Computed values

We ran HSE06 on trigonal Hg2Cd2S3Se (#156) and found that its calculated electronic band gap is 0.91 eV. We ran PBEsol+DMFT on cubic Rh3Ga (#221) and found that its calculated electronic band gap is 0.00 eV. When rhombohedral ScGeSbS4 (#160) is calculated with r2SCAN+rVV10, the calculated electronic band gap is 0.58 eV. We ran rev-vdW-DF2 on tetragonal LaCoSi (#109) and found that its calculated electronic band gap is 0.00 eV. We ran TPSS on tetragonal ordered Hf0.5Zr0.5Mo (#123) and found that its calculated electronic band gap is 0.00 eV. We ran r2SCAN on In4AlP4As (Imm2) and found that its calculated electronic band gap is 1.21 eV. We ran r2SCAN0 on Ba3Mg2As4 (C2/m) and found that its calculated electronic band gap is 1.03 eV. When cubic Rb2SrCdCl6 (#225) (lattice parameters set to Cs2SrCdCl6 values) is calculated with HSE06, the calculated electronic band gap is 5.52 eV. When W2PtPd3 (Pmm2) (on the lattice of Nb2PtPd3) is calculated with HSE06, the calculated electronic band gap is 0.00 eV. We ran PBEsol+SOC on cubic ordered Zr0.5Hf0.5Ru (#225) and found that its calculated electronic band gap is 0.00 eV. We ran HSE06 on hexagonal PbZnSe2 (#186) and found that its calculated electronic band gap is 1.49 eV. When MgBi2O6 (C2/m) is calculated with HSE06, the calculated electronic band gap is 1.55 eV. In experiments on MgBi2O6 (P42/mnm), the optical gap is 1.61 eV (diffuse reflectance). When monoclinic MnNi5 (#10) is calculated with WC, the calculated electronic band gap is 0.00 eV. We ran PBEsol on Cd3Zn3SeTe5 (P3m1) (at 1.5 GPa) and found that its calculated electronic band gap is 0.26 eV. When trigonal TiSi3C4 (#156) is calculated with HSE06, the calculated electronic band gap is 1.69 eV. When tetragonal ordered Sn0.375Si0.625 (#121) is calculated with HSE12, the calculated electronic band gap is 1.21 eV.